GeSSe (I212121, orthorhombic)
functional: MACE-MPA-0 (machine-learned potential)
E_form: -0.29 eV atom⁻¹

Sn2Cd2SeTe3 (Pmm2)
functional: rev-vdW-DF2
E_form: -0.33 eV atom⁻¹

In2Ga3P4As (Imm2)
functional: r2SCAN
remark: doubtful: it includes the strain energy of another functional's geometry
E_form: -0.42 eV atom⁻¹

ordered Ge0.75Si1.25C (Pm, monoclinic)
functional: MACE-MPA-0 (machine-learned potential)
remark: doubtful: it relaxed to a cell whose proportions differ from the given one's by over 8%
E_form: 0.45 eV atom⁻¹

CaPd2PAs (P4mm, tetragonal)
functional: SevenNet-l3i5 (machine-learned potential)
E_form: -0.79 eV atom⁻¹

In2AlNSb2 (I-4m2, tetragonal)
functional: r2SCAN
remark: doubtful: it includes the strain energy of another functional's geometry
E_form: 0.05 eV atom⁻¹

Ga3Te2S (P-3m1), P3m1 order with 17% unlike pairs
functional: WC
remark: doubtful: it includes the strain energy of another functional's geometry
E_form: -0.29 eV atom⁻¹

ScBiGa2O6 (R3)
functional: BLYP
E_form: -2.02 eV atom⁻¹

RhPtAl2 (P4/mmm, tetragonal)
functional: PBEsol
E_form: -1.01 eV atom⁻¹

ReSTe (P-3m1, trigonal)
functional: r2SCAN
remark: doubtful: it includes the strain energy of another functional's geometry
E_form: -0.01 eV atom⁻¹

B4C2Sn (R3m, rhombohedral)
functional: r2SCAN+rVV10
remark: doubtful: it includes the strain energy of another functional's geometry
E_form: 0.81 eV atom⁻¹

PbSnH4 (P4/nmm, tetragonal)
functional: r2SCAN+rVV10
E_form: 0.41 eV atom⁻¹

ordered Sn0.25Ge0.375Si0.375 (P3m1, trigonal)
functional: LAK
E_form: 0.13 eV atom⁻¹

In6GaAs7 (R3m, rhombohedral)
functional: PET-MAD-S 1.6+D3(BJ) (machine-learned potential)
E_form: -0.36 eV atom⁻¹

AgAuCuSn (P3m1, trigonal)
functional: LDA
remark: doubtful: it includes the strain energy of another functional's geometry
E_form: 0.16 eV atom⁻¹

TiSnS2Se2 (P3m1, trigonal)
functional: PBE+D3(BJ)
E_form: -0.83 eV atom⁻¹